- Ta2MoCo [P4/mmm], (110) surface, 6.7 Å film: vdW-DF-C09 (remark: doubtful: it includes the strain energy of another functional's geometry) surface energy γ 3.11 J/m²